DFT results

- As2 Ga7 N2 P3 (space group #1), neutral Ga vacancy (VGa) (site 6 of 7), 28 atoms per supercell, pure elements as reference: DFT-PBEsol formation enthalpy 3.7 eV
- Se1 Te2 Zn3 (space group #9), (010)-oriented surface, 6.3 Å thin film: GAM (remark: doubtful: it includes the strain energy of another functional's geometry) surface energy γ 0.2 J m⁻²
- Ag3 Br2 Cl3 (space group #8): TM (remark: doubtful: it includes the strain energy of another functional's geometry) heat of formation -0.4 eV/atom
- Al6 As1 P5 (space group #146): TASK (remark: doubtful) optical constant n at 193 nm 2.472
- Al1 Ba1 F1 O4 Sr2 (space group #140), In-for-Sr substitution (InSr), site fraction 1/8: DFT-PBEsol net spin magnetic moment per cell 1 μB, largest single-site spin moment (m_max) 0.223 μB
- ScIr2In (space group Fm-3m): DFT-r2SCAN cell length a 6.416 Å
- Mo8Ru (space group I4/mmm), (110) surface, 19.8 Å film: DFT-PBEsol E_vac − EF 4.9 eV
- Ag3Ge (space group P63/mmc): DFT-PBEsol cell volume per atom 17 Å³/atom